Calculated properties

Q: What does r²SCAN+SOC give for a neutral scandium vacancy (V_{Sc}) (site 2 of 3) in orthorhombic Sc5AsSe4 (Immm, #71) (cell size N_atoms = 30)?
A: The DOS within ~0.4 eV of EF is 0.491 states/eV per atom.

Q: What does GGA-PBEsol give for a neutral Sn vacancy (site 2 of 2) in Y8Sn5Bi (I-4) (28-atom cell)?
A: The DOS within ~0.4 eV of EF is 0.819 states/eV per atom.

Q: What does r²SCAN give for cubic Ta3Ru (Fm-3m, #225)?
A: The DOS within ~0.4 eV of EF is 0.626 states/eV per atom.

Q: What does r²SCAN give for a tin atom occupying an antimony lattice site (Sn_{Sb}) (next to 2 Ga and 2 In) in monoclinic ordered In0.2Ga0.8P0.4Sb0.6 (Cm, #8) (sublattice concentration 1/9)?
A: The DOS within ~0.4 eV of EF is 0.064 states/eV per atom.

Task: estimate the GGA-PBEsol result for GaAlNP (P-4m2).
Answer: DOS within ~0.4 eV of EF 0.107 states/eV per atom

Task: estimate the r²SCAN+SOC result for a neutral magnesium vacancy (V_{Mg}) (10-fold site) in monoclinic Mg3La4Co2 (P2/m, #10) (cell size N_atoms = 36).
Answer: DOS within ~0.4 eV of EF 0.884 states/eV per atom

Task: estimate the rev-vdW-DF2 result for a neutral native bismuth interstitial (Bi_{i}) in cubic Ba3Bi4O12 (Im-3, #204) (cell size N_atoms = 38).
Answer: DOS within ~0.4 eV of EF 0.088 states/eV per atom

Task: estimate the TM result for a mercury atom occupying an indium lattice site (Hg_{In}) in tetragonal MgIn2Ga2 (P4/mbm, #127) (sublattice concentration 1/12).
Answer: DOS within ~0.4 eV of EF 0.447 states/eV per atom

Task: estimate the HSE result for a neutral barium-on-strontium antisite (Ba_{Sr}) in tetragonal BaSr4Ca4 (I4/mmm, #139) (cell size N_atoms = 27).
Answer: DOS within ~0.4 eV of EF 0.987 states/eV per atom

Task: estimate the r²SCAN+D3(BJ) result for trigonal In2Bi2Te5 (P-3m1, #164) (remark: doubtful).
Answer: DOS within ~0.4 eV of EF 0.338 states/eV per atom

Task: estimate the LDA result for a neutral W vacancy in ZrW2MoS8 (Cm) (24-atom cell) (remark: doubtful: the average over energy may be far from the value at the Fermi level itself, and can even change the other way).
Answer: DOS within ~0.4 eV of EF 0.467 states/eV per atom

Q: What does rev-vdW-DF2 give for monoclinic NbPd5 (C2/m, #12)?
A: The DOS within ~0.4 eV of EF is 0.806 states/eV per atom.

Q: What does r²SCAN give for As substituting for Te (next to 3 Ti) in TiPtTe4 (P-3m1) (1 in 16) (remark: doubtful)?
A: The DOS within ~0.4 eV of EF is 0.326 states/eV per atom.

Task: estimate the r²SCAN+SOC result for a nitrogen atom occupying a sulfur lattice site (N_{S}) (next to 3 Cu and 1 Ge) in orthorhombic Cu2GeS3 (Imm2, #44) (sublattice concentration 1/15).
Answer: DOS within ~0.4 eV of EF 0.195 states/eV per atom

Q: What does GFN1-xTB (tight binding) give for a neutral germanium vacancy (V_{Ge}) (site 6 of 7) in tetragonal Ge13C (I-4m2, #119) (cell size N_atoms = 28)?
A: The DOS within ~0.4 eV of EF is 0.254 states/eV per atom.

Task: estimate the optB88-vdW result for monoclinic ordered In2.5Ga0.5N2Sb (Cm, #8).
Answer: DOS within ~0.4 eV of EF 0.157 states/eV per atom

Q: What does LDA give for a tantalum atom occupying a niobium lattice site (Ta_{Nb}) in monoclinic NbB3 (C2/c, #15) (doped with 25% tantalum)?
A: The DOS within ~0.4 eV of EF is 0.240 states/eV per atom.

Task: estimate the HISS result for tetragonal RhPt8 (I4/mmm, #139).
Answer: DOS within ~0.4 eV of EF 1.128 states/eV per atom

Task: estimate the GGA-PBEsol result for a neutral vanadium-on-titanium antisite (site 3 of 3) in trigonal Ti3VC2P2 (P3m1, #156) (cell size N_atoms = 32).
Answer: DOS within ~0.4 eV of EF 0.446 states/eV per atom

Task: estimate the GGA-PBEsol result for a nitrogen atom occupying an oxygen lattice site (N_{O}) (site 6 of 7) in rhombohedral K3Na3Nb8P5O35 (R32, #155) (sublattice concentration 1/35).
Answer: DOS within ~0.4 eV of EF 0.000 states/eV per atom

Q: What does HSE give for a neutral aluminum vacancy (V_{Al}) (site 2 of 4) in rhombohedral Hf3NbAl8 (R3m, #160) (cell size N_atoms = 48)?
A: The DOS within ~0.4 eV of EF is 0.260 states/eV per atom.

Task: estimate the GGA-PBEsol result for In substituting for Al (next to 3 Al, 1 Hf and 12 Mn) in HfMn8Al3 (P3m1) (1 in 9).
Answer: DOS within ~0.4 eV of EF 1.049 states/eV per atom, degree of spin polarisation around EF 2.28 %, net magnetic moment of the simulation cell (spin only) 1.696 μ_B and maximum local spin moment 0.820 μ_B

Task: estimate the rVV10 result for a boron atom occupying a carbon lattice site (B_{C}) (site 2 of 8) in monoclinic WSi7C8 (Pm, #6) (sublattice concentration 1/16).
Answer: DOS within ~0.4 eV of EF 0.176 states/eV per atom

Q: What does r²SCAN give for a neutral native barium interstitial (Ba_{i}) in rhombohedral Ba8RhPt3 (R-3m, #166) (cell size N_atoms = 24)?
A: The DOS within ~0.4 eV of EF is 0.724 states/eV per atom.